* CeIr2Ge2 [P4/nmm]: r²SCAN energy of formation -0.86 eV/atom
* CeRhAs [Pnma]: r²SCAN density 8.72 g/cm³, cohesive energy 5.35 eV/atom
* MgMnSn [P4/nmm]: r²SCAN+rVV10 largest atomic moment 3.85 μB, magnetisation 0.00 T, size of the spin polarisation at Fermi level 0.0 %, lead of parallel spins over the best other order -38 meV per magnetic atom
* PbGeF$_8$ [Cmmm], compare: mixture: BEEF-vdW against the same mixture (remark: relaxed again to an a axis 9% longer than its try's) energy in BEEF-vdW above the mixture of its competing phases -7 meV per atom
* NaCdVO4 [Cmcm]: r²SCAN density 4.44 g/cm³, energy above competing phases -47 meV/atom, cohesive energy 4.80 eV/atom
* KBa$_2$Nb$_3$O$_{10}$ [I$\bar{4}$m2]: r²SCAN energy of formation -3.03 eV/atom
* SbTeI [P3m1]: r²SCAN density 5.44 g/cm³, energy above competing phases -29 meV/atom, cohesive energy 2.29 eV/atom; vs observed: SbTeI (orthorhombic): density = 5.96 g/cm³ (X-ray density)
* MnWCl$_5$ [P$\bar{6}$]: r²SCAN+U net moment 0.00 μB/atom